tetragonal CuGaGeS4 [I-4]; DFT-HSE06 (remark: with a line 92% as strong at 366 cm⁻¹); HSE06 frequency of the most intense IR mode 318 cm^-1
cubic La2Rh6B [Fm-3m], (331) face; DFT-r2SCAN; γ_surf 1.69 J m⁻²
Li4Ba3As4 [Immm]; r2SCAN+rVV10; magnetic moment per atom 0.00 μ_B/atom
monoclinic PtTeI2 [P21/m]; r2SCAN+rVV10; magnetic moment per atom 0.00 μ_B/atom